Crystal & System & Theory & Remark & ⁶⁷Zn Fermi contact parameter a [MHz] & b(⁶⁷Zn) (hyperfine convention A∥ = a + 2b) [MHz] \\
\hline
zincite (zinc monoxide) & N–S defect pair ($\mathrm{N_{O}}$–$\mathrm{S_{O}}$), charge +2, spin 1/2, about C1 symmetry, nucleus: Zn with 3 O at 1.91 to 1.95 Å and 1 S at 2.38 Å, 3.3 Å from the atom with the most spin & DD-PBE0 on HSE06 geometries & the isotropic part lacks core polarization & -5.66 & 2.63 \\